First-principles data

When Ti5Pt3 intermetallic (space group Cmmm) is calculated with r2SCAN meta-GGA, the heat of formation is -0.8 eV per atom.

When CaCuSn intermetallic (space group P4/nmm) is calculated with r2SCAN meta-GGA, the heat of formation is -0.5 eV per atom.

We ran DFT (PBEsol) on cadmium platinum arsenide (CdPt5As) (space group P4/mmm) and found that its heat of formation is -0.2 eV per atom.

When half-Heusler SnPtTi (space group F-43m) is calculated with HSE06 hybrid DFT (remark: doubtful: it includes the strain energy of another functional's geometry), the heat of formation is -1.0 eV per atom.